Simulation summary

| formula | symmetry | system | method | remark | result |
|---|---|---|---|---|---|
| 4H-SiC | - | Sc$_\text{C}$ defect, 4H polytype, hexagonal (h) C site, charge +1, Sc relaxed off the site, like an interstitial beside a vacancy, no free-carrier scattering, 1e20 defects/cm³ | r2SCAN + T-matrix and Boltzmann transport | this method missed its lab check on dopants that give free carriers | ⟨τ$_{ph}$-def⁻¹⟩ at 2 THz (mass difference only) 0.10 ns⁻¹; ⟨τ$_{ph}$-def⁻¹⟩ at 3 THz (mass difference only) 0.59 ns⁻¹; ⟨τ$_{ph}$-def⁻¹⟩ at 4 THz (mass difference only) 2.3 ns⁻¹; ⟨τ$_{ph}$-def⁻¹⟩ at 6 THz (mass difference only) 22 ns⁻¹; ⟨τ$_{ph}$-def⁻¹⟩ at 8 THz (mass difference only) 95 ns⁻¹; ⟨τ$_{ph}$-def⁻¹⟩ at 12 THz (mass difference only) 36 ns⁻¹ |
| wurtzite ZnO | P6$_{3}$mc | Y$_\text{Zn}$ defect, charge +1, no free-carrier scattering, 1e20 defects/cm³ | PBEsol (partly with r2SCAN force constants) + T-matrix and Boltzmann transport | the same calculation in r2SCAN missed its lab check on dopants that give free carriers | ⟨τ$_{ph}$-def⁻¹⟩ at 1.5 THz (mass difference only) 0.16 ns⁻¹; ⟨τ$_{ph}$-def⁻¹⟩ at 2 THz (mass difference only) 0.74 ns⁻¹; ⟨τ$_{ph}$-def⁻¹⟩ at 3 THz (mass difference only) 7.1 ns⁻¹; ⟨τ$_{ph}$-def⁻¹⟩ at 4 THz (mass difference only) 5.9 ns⁻¹ |
| GaInZnO$_{4}$ | R3m | vanadium substituting for In, ordered model, charge +2, no free-carrier scattering, 1e20 defects/cm³ | HSE06 (partly with r2SCAN force constants) + T-matrix and Boltzmann transport | the same calculation in r2SCAN missed its lab check on dopants that give free carriers; the change in the bonds probably reaches beyond the atoms calculated; the real, disordered material conducts heat much less well | ⟨τ$_{ph}$-def⁻¹⟩ at 0.5 THz (mass difference only) 0.0044 ns⁻¹; ⟨τ$_{ph}$-def⁻¹⟩ at 1 THz (mass difference only) 0.066 ns⁻¹; ⟨τ$_{ph}$-def⁻¹⟩ at 1.5 THz (mass difference only) 0.34 ns⁻¹; ⟨τ$_{ph}$-def⁻¹⟩ at 2 THz (mass difference only) 0.89 ns⁻¹; ⟨τ$_{ph}$-def⁻¹⟩ at 3 THz (mass difference only) 11 ns⁻¹; ⟨τ$_{ph}$-def⁻¹⟩ at 4 THz (mass difference only) 15 ns⁻¹ |
| β-Ga$_{2}$O$_{3}$ | C2/m | Se$_\text{O}$ defect, threefold (two octahedral Ga neighbors) O site, neutral, 1e20 defects/cm³ | HSE06 (partly with r2SCAN force constants) + T-matrix and Boltzmann transport | the same calculation in r2SCAN missed its lab check; the longest shear waves are probably too slow | ⟨τ$_{ph}$-def⁻¹⟩ at 1 THz (mass difference only) 0.067 ns⁻¹ |
| MgO | Fm$\bar{3}$m | Ba$_\text{Mg}$ defect, neutral, 1e20 defects/cm³ | r2SCAN + T-matrix and Boltzmann transport | this method missed its lab check | ⟨τ$_{ph}$-def⁻¹⟩ at 2 THz (mass difference only) 3.5 ns⁻¹; ⟨τ$_{ph}$-def⁻¹⟩ at 3 THz (mass difference only) 61 ns⁻¹; ⟨τ$_{ph}$-def⁻¹⟩ at 4 THz (mass difference only) 460 ns⁻¹; ⟨τ$_{ph}$-def⁻¹⟩ at 6 THz (mass difference only) 60 ns⁻¹; ⟨τ$_{ph}$-def⁻¹⟩ at 8 THz (mass difference only) 28 ns⁻¹; ⟨τ$_{ph}$-def⁻¹⟩ at 12 THz (mass difference only) 21 ns⁻¹ |
| corundum (Al$_{2}$O$_{3}$) | - | K$_\text{Al}$ defect, charge -2, K relaxed off the site, no free-carrier scattering, 1e20 defects/cm³ | PBEsol (partly with r2SCAN force constants) + T-matrix and Boltzmann transport | the same calculation in r2SCAN missed its lab check on dopants that give free carriers | ⟨τ$_{ph}$-def⁻¹⟩ at 2 THz (mass difference only) 0.017 ns⁻¹; ⟨τ$_{ph}$-def⁻¹⟩ at 3 THz (mass difference only) 0.099 ns⁻¹; ⟨τ$_{ph}$-def⁻¹⟩ at 4 THz (mass difference only) 0.39 ns⁻¹; ⟨τ$_{ph}$-def⁻¹⟩ at 6 THz (mass difference only) 4.6 ns⁻¹; ⟨τ$_{ph}$-def⁻¹⟩ at 8 THz (mass difference only) 20 ns⁻¹; ⟨τ$_{ph}$-def⁻¹⟩ at 12 THz (mass difference only) 15 ns⁻¹ |
| wurtzite GaN | P63mc | P on Ga's site, charge +2, no free-carrier scattering, 1e20 defects/cm³ | HSE06 (partly with r2SCAN force constants) + T-matrix and Boltzmann transport | the same calculation in r2SCAN missed its lab check on dopants that give free carriers | ⟨τ$_{ph}$-def⁻¹⟩ at 1 THz (mass difference only) 0.013 ns⁻¹; ⟨τ$_{ph}$-def⁻¹⟩ at 1.5 THz (mass difference only) 0.065 ns⁻¹; ⟨τ$_{ph}$-def⁻¹⟩ at 2 THz (mass difference only) 0.20 ns⁻¹; ⟨τ$_{ph}$-def⁻¹⟩ at 3 THz (mass difference only) 1.0 ns⁻¹; ⟨τ$_{ph}$-def⁻¹⟩ at 4 THz (mass difference only) 3.7 ns⁻¹; ⟨τ$_{ph}$-def⁻¹⟩ at 6 THz (mass difference only) 30 ns⁻¹ |
| zinc-blende InP | F$\bar{4}$3m | C$_\text{In}$ defect, neutral, 1 unpaired electron, C relaxed off the site, 1e20 defects/cm³ | HSE06 (partly with r2SCAN force constants) + T-matrix and Boltzmann transport | the same calculation in r2SCAN missed its lab check; leaves out scattering by the defect's spin or reorientation | ⟨τ$_{ph}$-def⁻¹⟩ at 0.5 THz (mass difference only) 0.035 ns⁻¹; ⟨τ$_{ph}$-def⁻¹⟩ at 1 THz (mass difference only) 0.59 ns⁻¹; ⟨τ$_{ph}$-def⁻¹⟩ at 1.5 THz (mass difference only) 3.5 ns⁻¹; ⟨τ$_{ph}$-def⁻¹⟩ at 2 THz (mass difference only) 14 ns⁻¹; ⟨τ$_{ph}$-def⁻¹⟩ at 3 THz (mass difference only) 73 ns⁻¹ |
| zinc-blende AlAs | - | B$_\text{Al}$ defect, neutral, 1e20 defects/cm³ | HSE06 (partly with r2SCAN force constants) + T-matrix and Boltzmann transport | the same calculation in r2SCAN missed its lab check | ⟨τ$_{ph}$-def⁻¹⟩ at 0.5 THz (mass difference only) 0.00073 ns⁻¹; ⟨τ$_{ph}$-def⁻¹⟩ at 1 THz (mass difference only) 0.013 ns⁻¹; ⟨τ$_{ph}$-def⁻¹⟩ at 1.5 THz (mass difference only) 0.074 ns⁻¹; ⟨τ$_{ph}$-def⁻¹⟩ at 2 THz (mass difference only) 0.31 ns⁻¹; ⟨τ$_{ph}$-def⁻¹⟩ at 3 THz (mass difference only) 3.2 ns⁻¹; ⟨τ$_{ph}$-def⁻¹⟩ at 4 THz (mass difference only) 4.6 ns⁻¹ |
| wurtzite AlN | P6$_{3}$mc | C$_\text{N}$ defect, charge -1, no free-carrier scattering, 1e20 defects/cm³ | r2SCAN + T-matrix and Boltzmann transport | this method missed its lab check on dopants that give free carriers; the change in the bonds probably reaches beyond the atoms calculated | ⟨τ$_{ph}$-def⁻¹⟩ at 2 THz (mass difference only) 0.00060 ns⁻¹; ⟨τ$_{ph}$-def⁻¹⟩ at 3 THz (mass difference only) 0.0030 ns⁻¹; ⟨τ$_{ph}$-def⁻¹⟩ at 4 THz (mass difference only) 0.0094 ns⁻¹; ⟨τ$_{ph}$-def⁻¹⟩ at 6 THz (mass difference only) 0.051 ns⁻¹; ⟨τ$_{ph}$-def⁻¹⟩ at 8 THz (mass difference only) 0.25 ns⁻¹; ⟨τ$_{ph}$-def⁻¹⟩ at 12 THz (mass difference only) 0.16 ns⁻¹ |
| cubic In$_{2}$O$_{3}$ | - | Mo$_\text{In}$ defect, C2-symmetric In site, charge +3, no free-carrier scattering, 1e20 defects/cm³ | HSE06 (partly with r2SCAN force constants) + T-matrix and Boltzmann transport | the same calculation in r2SCAN missed its lab check on dopants that give free carriers | ⟨τ$_{ph}$-def⁻¹⟩ at 0.5 THz (mass difference only) 0.00040 ns⁻¹; ⟨τ$_{ph}$-def⁻¹⟩ at 1 THz (mass difference only) 0.0063 ns⁻¹; ⟨τ$_{ph}$-def⁻¹⟩ at 1.5 THz (mass difference only) 0.033 ns⁻¹; ⟨τ$_{ph}$-def⁻¹⟩ at 2 THz (mass difference only) 0.12 ns⁻¹; ⟨τ$_{ph}$-def⁻¹⟩ at 3 THz (mass difference only) 0.83 ns⁻¹; ⟨τ$_{ph}$-def⁻¹⟩ at 4 THz (mass difference only) 3.4 ns⁻¹ |
| cubic GaAs | - | H$_\text{As}$ defect, charge +2, H relaxed off the site, no free-carrier scattering, 1e20 defects/cm³ | HSE06 (partly with r2SCAN force constants) + T-matrix and Boltzmann transport | the same calculation in r2SCAN missed its lab check on dopants that give free carriers; rough, as an atom is too loosely held to be harmonic | ⟨τ$_{ph}$-def⁻¹⟩ at 0.5 THz (mass difference only) 0.011 ns⁻¹; ⟨τ$_{ph}$-def⁻¹⟩ at 1 THz (mass difference only) 0.18 ns⁻¹; ⟨τ$_{ph}$-def⁻¹⟩ at 1.5 THz (mass difference only) 1.0 ns⁻¹; ⟨τ$_{ph}$-def⁻¹⟩ at 2 THz (mass difference only) 4.8 ns⁻¹; ⟨τ$_{ph}$-def⁻¹⟩ at 3 THz (mass difference only) 29 ns⁻¹; ⟨τ$_{ph}$-def⁻¹⟩ at 4 THz (mass difference only) 12 ns⁻¹ |
| ZB InAs | - | Li$_\text{In}$ defect, charge -2, no free-carrier scattering, 1e20 defects/cm³ | r2SCAN + T-matrix and Boltzmann transport | this method missed its lab check on dopants that give free carriers; the change in the bonds probably reaches beyond the atoms calculated; the host's gap nearly or wholly closes in this functional | ⟨τ$_{ph}$-def⁻¹⟩ at 0.5 THz (mass difference only) 0.052 ns⁻¹; ⟨τ$_{ph}$-def⁻¹⟩ at 1 THz (mass difference only) 1.0 ns⁻¹; ⟨τ$_{ph}$-def⁻¹⟩ at 1.5 THz (mass difference only) 8.9 ns⁻¹; ⟨τ$_{ph}$-def⁻¹⟩ at 2 THz (mass difference only) 48 ns⁻¹ |